Simulation summary

| formula | space group | system | functional | remark | formation enthalpy [eV per atom] | experimental value |
|---|---|---|---|---|---|---|
| ordered Sc0.5Ga0.5N | R-3m | - | LDA | - | -1.55 | - |
| La2GaAl2Pb | P-6m2 | - | r²SCAN | - | -0.60 | - |
| ordered In2Si1.5Ge0.5O7 | R-3m | - | r²SCAN | - | -2.30 | - |
| C10H6Cl2CuI4N2 | P-1 | - | vdW-DF-C09 | doubtful: it includes the strain energy of another functional's geometry | 0.00 | - |
| LaAgSbF | P4/nmm | - | r²SCAN | - | -2.00 | - |
| Mg4MnPd5 | P4/mmm | - | GGA-PBEsol | not the ground state | -0.58 | - |
| K4ThS4 | C2/m | - | mBEEF | doubtful: it includes the strain energy of another functional's geometry | -1.64 | - |
| NaVBr6 | F-43m | - | GGA-PBEsol | - | -0.95 | - |
| Y3Te2Se2 | C2/m | - | mBEEF | - | -1.83 | - |
| CaSbTe3 | R-3 | - | LDA | doubtful: it includes the strain energy of another functional's geometry | -0.49 | - |
| Sc2CuInO5 | P3m1 | - | r²SCAN+rVV10 | - | -2.52 | - |
| Sc6Al2O | Fm-3m | - | r²SCAN | - | -0.98 | - |
| Hf2CoAl3 | Cmmm | - | LDA | - | -0.36 | - |
| Ag2GeS2Te | Imm2 | - | MS1 | doubtful: it includes the strain energy of another functional's geometry | -0.15 | - |
| Ag5Te2Cl | C2/m | - | rSCAN | doubtful: it includes the strain energy of another functional's geometry | -0.17 | - |
| NbPd | P4/mmm | - | r²SCAN-L | - | -0.26 | - |
| Sr2SnPbO6 | C2/m | - | GGA-PBEsol | - | -2.08 | - |
| Ti4AuAsC2 | P-6m2 | - | MACE-MPA-0 (machine-learned potential) | - | -0.80 | - |
| Ga3Al3P4As2 | P3m1 | - | PET-OMAD-S (machine-learned potential) | - | -0.43 | - |
| ZnBi2Se4 | R3m | - | vdW-DF3-opt2 | doubtful: it includes the strain energy of another functional's geometry | -0.28 | - |
| V2MoSi | Ama2 | - | SCAN | doubtful: it includes the strain energy of another functional's geometry | -0.50 | - |
| WO3 | P6/mmm | - | SCAN+rVV10 | - | -1.95 | WO3 (P21/c): formation enthalpy = -195.7 kcal/mol (298 K) |
| Ti3Ni4 | I4/mmm | - | r²SCAN | - | -0.33 | - |
| HgCd5S2Te4 | P3m1 | - | HSE | - | -0.54 | - |
| Re2MoSe4Te2 | P3m1 | - | OFR2 | doubtful: it includes the strain energy of another functional's geometry | -0.18 | - |
| In3AsS3 | Cm | - | GGA-PBEsol | - | -0.41 | - |
| Nb4CoPt3Ge4 | Pm | - | r²SCAN | - | -0.55 | - |
| NbIrCo2 | Amm2 | - | vdW-DF-C09 | doubtful: it includes the strain energy of another functional's geometry | -0.36 | - |
| ZrRuFeSi | F-43m | - | SevenNet-0 (machine-learned potential) | - | -0.55 | - |
| La3InTe6 | R3m | - | r²SCAN+rVV10 | doubtful: it includes the strain energy of another functional's geometry | -1.36 | - |
| Hf2InP | P63/mmc | - | HSE | doubtful: it includes the strain energy of another functional's geometry | -0.88 | - |
| ordered Sc0.4In0.2Ga0.4N | P-1 | ordered P-1 structure with 56% unlike-atom pairs | PET-OMAD-S (machine-learned potential) | - | -0.82 | - |